Relaxed structures from a DFT study of these cases:
- an O vacancy with added 2 H near the interface of orthorhombic Hf0.5Zr0.5O2(100) on amorphous SiO2
- an O vacancy near the interface of orthorhombic Hf0.5Zr0.5O2(100) on amorphous SiO2

They can include metastable forms and reference structures, such as a clean host or a free molecule. Learned potentials proposed many of the starting structures, and made any amorphous part.

A periodic cell (H2Hf25O173Si37Zr25, charge -1, net moment 1 μB), relaxed in r2SCAN:
262
Lattice="11.3069 0 0 0.0483 11.343 0 0 0 25.8547" pbc="T T T"
O 2.868 5.972 0.127
O 6.722 1.019 0.154
O 4.931 7.611 0.207
O 9.297 1.831 0.267
O 0.34 6.735 0.287
O 7.25 8.802 0.257
O 4.86 4.062 0.394
O 2.426 10.887 0.366
Zr 9.106 4.069 0.935
Zr 2.415 1.791 0.96
Hf 1.087 4.937 0.959
Hf 3.543 9.286 1.099
Zr 11.294 8.564 1.157
Zr 4.636 5.8 1.275
Zr 6.825 10.655 1.283
Hf 10.454 0.565 1.427
Hf 5.89 2.724 1.361
Hf 8.227 7.34 1.384
O 8.789 10.69 1.727
O 4.245 1.524 1.768
O 10.915 3.617 1.799
O 6.595 6.125 1.82
O 1.854 8.38 1.868
O 0.934 1.029 2.445
O 7.684 3.247 2.412
O 2.018 3.349 2.435
O 5.32 10.015 2.402
O 8.9 5.545 2.544
O 9.922 7.863 2.526
O 3.196 5.52 2.632
O 4.162 7.853 2.639
O 11.04 10.177 2.642
O 6.46 0.961 2.755
O 0.703 6.048 2.898
O 5.281 3.96 2.993
O 7.491 8.597 2.961
O 3.006 10.645 2.987
O 9.775 1.549 3.098
Zr 4.596 0.43 3.648
Zr 0.252 2.79 3.609
Zr 7.065 5.032 3.627
Zr 2.428 7.268 3.613
Zr 9.271 9.647 3.707
Hf 7.931 1.719 4.049
Hf 3.422 4.012 4.005
Hf 10.315 6.236 3.99
Hf 5.664 8.517 3.956
Hf 1.244 10.823 3.961
O 3.477 1.921 4.429
O 5.827 6.453 4.423
O 10.334 4.167 4.479
O 1.268 8.749 4.486
O 8.074 11.012 4.525
O 0.504 1.225 5.023
O 7.28 3.479 5.048
O 9.576 8.022 5.015
O 5.046 10.242 5.002
O 2.753 5.743 5.106
O 1.668 3.504 5.217
O 8.491 5.726 5.153
O 3.937 7.979 5.205
O 10.707 10.332 5.206
O 6.186 1.21 5.396
O 9.174 1.937 5.739
O 4.649 4.155 5.704
O 0.179 6.443 5.687
O 6.945 8.712 5.715
O 2.465 11.043 5.679
Zr 2.27 1.772 6.272
Zr 9.124 3.994 6.279
Zr 4.582 6.252 6.275
Zr 11.338 8.592 6.278
Zr 6.873 10.76 6.393
Hf 8.149 7.275 6.53
Hf 3.563 9.552 6.506
Hf 10.377 0.549 6.619
Hf 5.85 2.813 6.677
Hf 1.377 5.096 6.661
O 6.444 6.012 6.988
O 10.983 3.908 7.13
O 1.921 8.395 7.074
O 8.752 10.755 7.148
O 4.093 1.679 7.16
O 0.817 1.122 7.623
O 9.866 7.901 7.603
O 5.24 10.142 7.585
O 7.63 3.36 7.694
O 3.16 5.606 7.703
O 11.142 10.161 7.717
O 8.844 5.572 7.782
O 4.297 7.902 7.807
O 2.02 3.362 7.971
O 6.43 1.148 8.101
O 0.771 6.229 8.332
O 7.48 8.023 8.325
O 2.958 10.718 8.321
O 9.746 1.741 8.394
O 5.239 3.931 8.415
Zr 4.587 0.453 8.826
Zr 6.957 5.242 8.886
Zr 2.534 7.42 8.867
Zr 8.811 9.616 8.912
Zr 0.154 2.898 8.964
Hf 1.104 10.831 9.118
Hf 10.228 6.362 9.152
Hf 5.763 8.748 9.161
Hf 7.94 1.999 9.324
Hf 3.474 4.044 9.361
O 1.253 8.807 9.638
O 5.663 6.576 9.673
H 8.166 0.053 9.816
O 10.341 4.35 9.81
O 3.715 1.929 10.021
O 0.583 1.224 10.171
O 9.696 8.089 10.194
O 7.259 3.718 10.339
O 2.765 5.827 10.264
O 10.612 10.402 10.338
O 5.211 10.501 10.339
O 8.394 5.978 10.384
O 3.908 8.238 10.514
H 5.379 1.618 10.649
O 1.688 3.525 10.651
O 7.352 9.101 10.656
O 6.314 1.47 10.909
O 9.23 2.193 11.034
O 0.106 6.594 10.975
O 4.696 4.316 11.141
O 2.313 10.924 11.125
Zr 4.49 6.446 11.427
Zr 0.137 8.692 11.381
Zr 2.249 1.608 11.516
Hf 10.196 0.525 11.645
Zr 8.967 4.269 11.589
Hf 8.35 7.592 11.695
Hf 1.266 5.301 11.855
Zr 6.752 10.713 11.898
O 6.444 6.63 12.145
O 1.816 8.336 12.312
Hf 3.346 9.563 12.291
Hf 6.007 3.204 12.35
O 8.51 11.278 12.396
O 10.903 4.044 12.504
O 0.406 1.568 12.685
O 9.882 8.336 12.837
O 3.021 5.942 12.851
O 3.538 1.259 13.009
O 8.853 6.048 13.034
O 10.991 10.467 12.994
O 4.61 7.936 13.145
O 7.163 8.826 13.155
O 5.094 10.562 13.198
O 1.941 3.456 13.325
O 6.138 1.448 13.394
Si 0.352 2.986 13.436
O 7.419 4.147 13.436
Si 6.153 7.615 13.459
O 4.604 3.664 13.763
O 0.787 5.989 13.75
Si 4.793 0.694 13.881
Si 10.335 9.385 14.005
O 2.652 10.029 14.142
Si 7.888 5.518 14.223
Si 2.256 6.281 14.313
Si 3.178 3.703 14.464
O 6.703 6.609 14.636
O 0.277 8.82 14.845
O 11.052 2.824 14.877
O 9.159 9.625 15.112
O 2.846 5.079 15.234
O 2.536 7.608 15.167
Si 1.855 9.08 15.155
O 4.668 0.772 15.514
O 2.843 2.538 15.549
O 8.698 5.215 15.581
O 0.374 0.408 15.95
Si 11.079 1.881 16.179
Si 4.056 1.967 16.444
O 9.524 1.695 16.577
O 5.054 3.254 16.634
O 9.602 7.481 16.603
Si 9.217 9.056 16.647
O 1.776 9.676 16.688
Si 9.462 5.895 16.839
O 10.845 5.099 17.117
Si 0.547 10.626 17.133
O 0.575 2.707 17.309
O 7.516 3.149 17.388
O 7.779 9.229 17.435
O 10.423 9.867 17.377
Si 6.058 3.643 17.835
O 3.617 1.526 17.946
Si 8.736 2.237 17.872
Si 11.13 3.866 18.146
O 6.131 5.218 18.24
O 8.689 5.633 18.217
O 0.788 0.105 18.501
O 8.157 0.964 18.662
O 9.782 3.143 18.732
Si 7.078 8.973 18.905
O 5.586 2.78 19.12
Si 7.375 5.874 19.088
O 5.459 9.074 19.179
O 7.357 7.454 19.338
Si 4.252 1.905 19.401
O 0.75 4.335 19.354
O 1.323 6.917 19.685
O 7.765 10.027 19.918
Si 8.471 0.105 19.987
O 0.622 9.41 19.985
Si 0.335 10.984 19.968
O 4.693 0.55 20.137
O 10.081 11.22 20.159
Si 1.208 5.459 20.386
O 3.316 2.7 20.472
O 7.504 5.127 20.506
O 3.106 8.739 20.465
Si 1.56 8.261 20.566
Si 4.715 8.803 20.621
O 2.665 5.145 20.98
O 1.025 0.453 21.131
O 7.99 0.973 21.235
O 5.108 4.404 21.259
O 5.235 7.45 21.349
Si 3.596 3.951 21.498
O 0.185 5.544 21.638
Si 4.703 0.171 21.717
O 5.119 9.953 21.693
Si 6.607 4.653 21.763
O 1.002 7.985 22.068
O 7.241 3.29 22.324
O 3.28 0.39 22.384
Si 7.245 1.689 22.439
O 5.75 1.09 22.533
Si 1.712 0.654 22.566
Si 0.435 6.643 22.813
O 6.515 5.8 22.901
Si 5.468 7.042 22.907
O 1.428 2.14 23.139
O 3.401 3.698 23.088
O 4.077 6.694 23.627
O 10.381 6.742 23.665
O 6.158 8.254 23.746
O 1.224 10.917 23.656
O 8.087 1.359 23.781
O 1.614 6.237 23.816
Si 2.527 2.836 24.156
Si 2.818 6.944 24.66
O 3.315 1.694 24.96
O 2.643 8.466 25.163
Si 1.126 11.07 25.249
Si 7.915 1.859 25.285
Si 10.184 6.396 25.257
Si 5.864 8.66 25.266
O 1.875 3.549 25.501
O 10.684 4.753 25.509
O 7.423 3.362 25.627
O 5.191 10.082 25.651
O 0.58 1.194 25.771
O 8.634 5.848 25.788
O 9.673 7.942 25.838
O 11.171 10.228 25.847

A periodic cell (H2Hf25O173Si37Zr25), relaxed in r2SCAN:
262
Lattice="11.3069 0 0 0.0483 11.343 0 0 0 25.8547" pbc="T T T"
O 11.165 10.264 0.018
O 6.711 1.056 0.165
O 2.867 5.998 0.153
O 4.935 7.637 0.218
O 9.287 1.87 0.285
O 0.333 6.769 0.311
O 7.25 8.834 0.254
O 4.855 4.097 0.414
O 2.424 10.907 0.374
Zr 9.101 4.108 0.945
Zr 2.408 1.827 0.961
Hf 1.082 4.964 0.954
Hf 3.538 9.287 1.057
Zr 11.277 8.599 1.178
Zr 4.629 5.83 1.296
Zr 6.81 10.683 1.28
Hf 10.447 0.602 1.436
Hf 5.892 2.763 1.372
Hf 8.215 7.382 1.391
O 8.775 10.731 1.746
O 4.237 1.574 1.786
O 10.908 3.661 1.821
O 6.586 6.17 1.846
O 1.846 8.431 1.872
O 7.675 3.302 2.436
O 2.015 3.391 2.449
O 5.299 10.072 2.412
O 0.919 1.073 2.459
O 9.895 7.916 2.549
O 8.891 5.591 2.563
O 4.15 7.903 2.645
O 3.188 5.571 2.658
O 11.022 10.221 2.667
O 6.466 1.004 2.761
O 0.689 6.108 2.925
O 5.271 4.008 3.017
O 7.465 8.655 2.964
O 2.991 10.71 3.035
O 9.763 1.593 3.118
Zr 4.582 0.487 3.637
Zr 0.246 2.826 3.624
Zr 7.05 5.094 3.643
Zr 2.411 7.329 3.618
Zr 9.246 9.695 3.712
Hf 7.927 1.791 4.044
Hf 3.409 4.062 4.02
Hf 10.295 6.292 3.999
Hf 5.634 8.583 3.969
Hf 1.229 10.867 3.98
O 3.477 1.966 4.469
O 10.317 4.217 4.503
O 5.801 6.514 4.452
O 1.219 8.788 4.496
O 8.055 11.077 4.559
O 0.49 1.26 5.042
O 9.561 8.081 5.042
O 5.043 10.323 5.048
O 7.272 3.541 5.074
O 2.731 5.802 5.114
O 1.662 3.534 5.229
O 8.461 5.805 5.177
O 3.922 8.065 5.236
O 10.656 10.383 5.235
O 6.157 1.287 5.373
O 4.64 4.221 5.74
O 0.14 6.497 5.719
O 6.941 8.8 5.694
O 2.442 11.067 5.725
O 9.137 1.982 5.779
Zr 2.301 1.775 6.294
Zr 9.099 4.058 6.279
Zr 4.562 6.33 6.272
Zr 11.335 8.653 6.294
Zr 6.841 10.876 6.339
Hf 8.136 7.392 6.546
Hf 10.345 0.576 6.642
Hf 1.329 5.128 6.622
Hf 3.594 9.645 6.604
Hf 5.832 2.867 6.699
O 6.434 6.119 7.037
O 10.933 3.941 7.148
O 1.927 8.458 7.094
O 4.114 1.747 7.243
O 8.655 10.796 7.255
O 0.784 1.161 7.624
O 3.129 5.61 7.677
O 9.849 7.977 7.652
O 5.317 10.208 7.67
O 11.127 10.21 7.724
O 7.614 3.449 7.759
O 8.834 5.673 7.79
O 4.292 7.938 7.841
O 1.946 3.376 7.915
O 6.504 1.206 8
O 0.763 6.229 8.34
O 7.425 8.263 8.312
O 3.016 10.782 8.388
O 9.71 1.751 8.452
O 5.236 3.971 8.525
Zr 0.122 2.874 8.949
Zr 7.004 5.305 8.859
Zr 2.505 7.414 8.858
Zr 4.779 0.537 9.035
Zr 8.803 9.688 9.055
Hf 1.145 10.835 9.117
Hf 3.317 4.001 9.247
Hf 10.23 6.463 9.151
Hf 5.696 8.776 9.271
Hf 7.886 2.002 9.36
O 1.214 8.776 9.614
O 5.702 6.593 9.695
O 10.305 4.37 9.813
H 8.303 0.1 9.982
O 3.532 1.944 9.973
O 0.557 1.227 10.155
H 5.389 4.077 10.338
O 2.796 5.774 10.251
O 9.665 8.13 10.253
O 10.625 10.391 10.334
O 8.441 5.993 10.374
O 7.274 3.743 10.454
O 3.879 8.174 10.493
O 4.891 10.406 10.521
O 1.616 3.545 10.611
O 6.243 1.426 10.732
O 7.254 9.034 10.814
O 0.071 6.562 10.989
O 9.16 2.232 11.138
O 4.758 4.197 11.082
O 2.159 10.859 11.147
Zr 4.494 6.47 11.426
Zr 0.18 8.708 11.419
Zr 2.21 1.553 11.505
Zr 9.077 4.298 11.478
Hf 10.128 0.473 11.653
Zr 6.715 10.917 11.712
Hf 1.279 5.291 11.841
Hf 8.331 7.575 11.814
O 6.442 6.435 12.128
O 1.895 8.266 12.246
Hf 3.414 9.578 12.195
Hf 6.02 2.949 12.333
O 8.512 11.164 12.435
O 10.91 4.024 12.511
O 0.339 1.524 12.671
O 3.078 5.815 12.819
O 3.568 1.03 12.934
O 9.959 8.203 12.892
O 11.01 10.374 12.945
O 8.828 5.84 12.986
O 4.667 7.797 13.128
O 5.202 10.376 13.169
O 6.155 1.231 13.321
O 1.95 3.338 13.277
O 7.524 3.834 13.338
Si 0.336 2.932 13.436
O 7.317 8.415 13.429
Si 6.168 7.325 13.521
O 4.589 3.47 13.626
O 0.861 5.912 13.757
Si 4.794 0.469 13.861
Si 10.396 9.31 14.017
O 2.754 9.952 14.097
Si 7.886 5.229 14.177
Si 2.342 6.188 14.299
Si 3.193 3.571 14.409
O 6.578 6.145 14.604
O 0.375 8.768 14.81
O 11.092 2.768 14.898
O 2.624 7.523 15.136
Si 1.955 9.01 15.117
O 9.254 9.618 15.126
O 2.94 4.959 15.184
O 4.702 0.657 15.479
O 2.868 2.406 15.488
O 8.758 5.046 15.513
O 0.405 0.342 15.964
Si 11.101 1.81 16.202
Si 4.081 1.859 16.406
O 9.59 7.392 16.487
O 9.543 1.616 16.592
O 5.072 3.157 16.554
Si 9.278 8.983 16.635
O 1.877 9.621 16.642
Si 9.468 5.809 16.767
O 10.855 5.039 17.094
Si 0.628 10.533 17.121
O 0.581 2.646 17.339
O 7.516 3.094 17.329
O 7.852 9.181 17.436
O 10.528 9.725 17.375
Si 6.054 3.59 17.77
O 3.636 1.451 17.91
Si 8.724 2.189 17.86
Si 11.121 3.821 18.148
O 8.663 5.59 18.133
O 6.117 5.169 18.161
O 0.942 11.339 18.493
O 8.1 0.953 18.676
O 9.76 3.11 18.714
Si 7.12 8.938 18.898
Si 7.358 5.826 19.018
O 5.57 2.753 19.065
O 5.502 9.079 19.179
O 7.343 7.4 19.298
Si 4.249 1.87 19.371
O 0.712 4.319 19.365
O 1.313 6.904 19.692
O 7.833 9.974 19.915
Si 8.488 0.081 19.977
Si 0.363 10.959 19.956
O 4.697 0.535 20.134
O 0.582 9.378 20.062
O 10.115 11.275 20.05
O 3.305 2.677 20.428
O 7.486 5.078 20.437
Si 1.191 5.444 20.388
O 3.113 8.739 20.413
Si 1.576 8.242 20.574
Si 4.723 8.801 20.602
O 2.652 5.118 20.964
O 1.029 0.441 21.129
O 5.1 4.368 21.226
O 8.03 0.899 21.268
O 5.219 7.444 21.342
Si 3.588 3.921 21.465
Si 4.704 0.163 21.716
Si 6.605 4.625 21.711
O 0.184 5.537 21.657
O 5.105 9.942 21.694
O 1.087 7.949 22.097
O 7.252 3.265 22.27
O 3.284 0.403 22.392
Si 7.262 1.667 22.428
O 5.765 1.073 22.525
Si 1.712 0.652 22.564
O 6.518 5.777 22.849
Si 0.458 6.63 22.829
Si 5.473 7.021 22.891
O 1.418 2.136 23.144
O 3.399 3.678 23.061
O 4.091 6.673 23.639
O 10.403 6.774 23.68
O 6.168 8.225 23.746
O 1.224 10.925 23.669
O 8.086 1.386 23.795
O 1.617 6.2 23.852
Si 2.518 2.847 24.146
Si 2.828 6.934 24.658
O 3.307 1.719 24.974
O 2.656 8.465 25.152
Si 7.907 1.894 25.292
Si 10.183 6.433 25.267
Si 5.87 8.671 25.253
Si 1.121 11.097 25.258
O 1.868 3.576 25.495
O 10.678 4.785 25.522
O 7.417 3.397 25.646
O 5.193 10.096 25.636
O 0.577 1.222 25.783
O 8.631 5.887 25.803
O 9.67 7.978 25.852

A periodic cell (H2Hf25O173Si37Zr25, charge -2, net moment 2 μB), relaxed in r2SCAN:
262
Lattice="11.3069 0 0 0.0483 11.343 0 0 0 25.8547" pbc="T T T"
O 6.735 1.026 0.134
O 2.88 5.983 0.125
O 4.943 7.616 0.199
O 7.263 8.814 0.229
O 9.312 1.846 0.264
O 0.355 6.752 0.292
O 4.88 4.09 0.377
O 2.437 10.901 0.36
Zr 9.121 4.084 0.947
Zr 2.411 1.801 0.97
Hf 1.105 4.96 0.995
Hf 3.551 9.304 1.109
Zr 11.297 8.575 1.175
Hf 5.899 2.745 1.347
Zr 4.64 5.813 1.289
Zr 6.837 10.662 1.278
Hf 10.46 0.575 1.432
Hf 8.226 7.356 1.382
O 8.801 10.706 1.714
O 4.251 1.55 1.752
O 10.926 3.639 1.813
O 6.6 6.148 1.823
O 1.861 8.397 1.861
O 0.937 1.039 2.443
O 7.685 3.267 2.405
O 2.02 3.351 2.445
O 5.312 10.028 2.38
O 9.914 7.879 2.533
O 3.17 5.523 2.616
O 8.9 5.562 2.55
O 4.161 7.853 2.632
O 6.477 0.973 2.721
O 11.037 10.191 2.65
O 0.694 6.073 2.901
O 7.483 8.642 2.916
O 5.279 3.986 2.976
O 3.005 10.662 2.979
O 9.78 1.572 3.088
Zr 4.611 0.457 3.631
Zr 0.261 2.793 3.635
Zr 7.066 5.056 3.643
Zr 2.429 7.285 3.625
Zr 9.269 9.653 3.716
Hf 7.939 1.756 4.031
Hf 3.426 4.023 4.014
Hf 10.309 6.252 4.009
Hf 5.668 8.536 3.953
Hf 1.25 10.834 3.974
O 3.484 1.929 4.422
O 5.825 6.468 4.421
O 10.334 4.181 4.484
O 1.254 8.758 4.476
O 8.077 11.045 4.507
O 0.5 1.226 5.024
O 7.288 3.499 5.042
O 9.582 8.034 5.021
O 5.049 10.267 4.972
O 2.752 5.757 5.091
O 1.685 3.5 5.23
O 8.485 5.757 5.172
O 3.943 8.001 5.207
O 10.692 10.34 5.213
O 6.16 1.237 5.309
O 6.989 8.748 5.621
O 9.164 1.946 5.734
O 4.655 4.166 5.701
O 0.183 6.451 5.689
O 2.466 11.04 5.684
Zr 2.334 1.754 6.313
Zr 9.114 4.016 6.288
Zr 4.574 6.277 6.29
Zr 11.335 8.602 6.296
Zr 6.861 10.835 6.33
Hf 3.578 9.573 6.539
Hf 10.377 0.554 6.63
Hf 8.129 7.342 6.559
Hf 5.826 2.791 6.693
Hf 1.375 5.088 6.654
O 6.438 6.084 7.021
O 10.969 3.919 7.13
O 1.919 8.401 7.062
O 4.132 1.64 7.184
O 8.706 10.747 7.179
O 5.334 10.068 7.49
O 0.832 1.113 7.61
O 9.86 7.911 7.619
O 7.627 3.395 7.7
O 3.151 5.597 7.673
O 11.133 10.175 7.717
O 8.815 5.614 7.802
O 4.284 7.893 7.818
O 6.553 1.139 7.946
O 2.014 3.353 7.973
O 0.761 6.207 8.324
O 7.421 8.262 8.266
O 9.75 1.751 8.369
O 5.239 3.926 8.414
O 3.016 10.665 8.355
Zr 6.949 5.225 8.892
Zr 2.525 7.392 8.857
Zr 4.831 0.254 8.965
Zr 0.158 2.887 8.964
Zr 8.805 9.67 8.993
Hf 1.159 10.807 9.104
Hf 10.233 6.369 9.154
Hf 7.937 1.99 9.295
Hf 5.675 8.806 9.252
Hf 3.472 3.953 9.378
O 1.212 8.764 9.602
O 5.702 6.583 9.686
H 8.326 0.104 9.846
O 10.339 4.348 9.81
O 0.585 1.206 10.139
O 3.701 1.903 10.077
O 2.766 5.759 10.24
O 9.684 8.087 10.193
O 10.619 10.377 10.327
O 7.237 3.698 10.362
O 8.396 5.963 10.387
H 5.283 1.722 10.549
O 3.835 8.164 10.462
O 6.223 1.414 10.698
O 1.658 3.49 10.653
O 7.355 9.089 10.709
O 4.998 10.376 10.84
O 9.23 2.197 11.015
O 0.11 6.587 10.977
O 4.71 4.294 11.134
O 2.195 10.858 11.123
Zr 4.483 6.428 11.39
Zr 0.187 8.699 11.387
Zr 2.239 1.539 11.498
Hf 10.155 0.496 11.616
Zr 8.968 4.249 11.579
Hf 8.353 7.573 11.697
Hf 1.264 5.271 11.826
O 6.443 6.587 12.144
Zr 6.691 10.629 12.085
Hf 6.02 3.153 12.266
O 1.864 8.342 12.295
Hf 3.41 9.616 12.289
O 8.495 11.272 12.406
O 10.894 4.032 12.506
O 0.36 1.542 12.665
O 3.025 5.901 12.82
O 9.894 8.298 12.836
O 3.481 1.049 13.025
O 8.828 6.008 13.047
O 10.985 10.443 12.98
O 4.605 7.903 13.102
O 6.085 1.33 13.235
O 7.17 8.759 13.209
O 1.94 3.397 13.304
Si 0.342 2.953 13.414
O 7.393 4.085 13.439
Si 6.134 7.552 13.458
O 5.138 10.44 13.506
O 4.591 3.52 13.719
O 0.8 5.955 13.737
Si 4.773 0.639 13.925
Si 10.336 9.363 13.99
Si 7.854 5.461 14.217
O 2.636 10.018 14.15
Si 2.272 6.256 14.28
Si 3.176 3.66 14.426
O 6.652 6.535 14.64
O 0.267 8.797 14.847
O 11.073 2.813 14.874
Si 1.851 9.052 15.138
O 9.162 9.623 15.104
O 2.89 5.053 15.188
O 2.533 7.577 15.154
O 4.741 0.87 15.546
O 2.828 2.536 15.558
O 8.666 5.185 15.587
O 0.359 0.396 15.96
Si 11.076 1.874 16.174
Si 4.057 2.027 16.461
O 9.512 1.713 16.565
O 9.585 7.467 16.576
Si 9.218 9.046 16.631
O 5.017 3.341 16.664
O 1.768 9.644 16.682
Si 9.447 5.883 16.821
O 10.833 5.089 17.098
Si 0.549 10.601 17.127
O 0.561 2.695 17.321
O 7.496 3.167 17.38
O 7.783 9.222 17.432
O 10.421 9.846 17.381
Si 6.051 3.689 17.848
Si 8.719 2.255 17.857
O 3.625 1.567 17.96
Si 11.117 3.867 18.139
O 8.698 5.647 18.222
O 6.141 5.26 18.26
O 0.803 0.08 18.497
O 8.141 0.982 18.649
O 9.763 3.154 18.725
Si 7.09 8.982 18.906
O 5.593 2.819 19.134
Si 7.395 5.897 19.105
O 5.468 9.072 19.173
O 0.732 4.349 19.348
Si 4.265 1.934 19.413
O 7.389 7.475 19.369
O 1.313 6.929 19.685
O 7.768 10.051 19.911
Si 8.469 0.131 19.975
O 0.603 9.418 20.017
Si 0.336 10.995 19.968
O 4.715 0.576 20.138
O 10.082 11.256 20.138
Si 1.198 5.469 20.383
O 3.104 8.748 20.448
O 3.326 2.715 20.49
O 7.516 5.135 20.516
Si 1.558 8.269 20.571
Si 4.714 8.808 20.611
O 2.657 5.154 20.97
O 1.022 0.472 21.13
O 7.989 0.996 21.225
O 5.104 4.436 21.267
O 5.23 7.457 21.342
Si 3.595 3.973 21.511
O 0.182 5.553 21.641
Si 4.709 0.182 21.716
O 5.116 9.962 21.677
Si 6.608 4.67 21.769
O 1.019 7.984 22.076
O 7.227 3.299 22.326
O 3.281 0.401 22.371
Si 7.251 1.698 22.443
O 5.761 1.085 22.542
Si 1.715 0.672 22.567
Si 0.444 6.645 22.823
O 6.525 5.822 22.9
Si 5.467 7.056 22.904
O 1.434 2.16 23.135
O 3.397 3.723 23.097
O 4.078 6.697 23.618
O 10.392 6.75 23.672
O 6.149 8.276 23.732
O 1.228 10.933 23.653
O 8.109 1.378 23.773
O 1.626 6.235 23.817
Si 2.526 2.853 24.168
Si 2.827 6.953 24.663
O 3.315 1.705 24.955
O 2.656 8.478 25.151
Si 7.931 1.872 25.284
Si 10.199 6.406 25.27
Si 5.865 8.673 25.26
Si 1.133 11.079 25.251
O 1.879 3.561 25.516
O 10.701 4.768 25.521
O 7.439 3.374 25.62
O 5.194 10.093 25.642
O 0.584 1.203 25.766
O 8.646 5.858 25.79
O 9.685 7.952 25.842
O 11.185 10.231 25.848
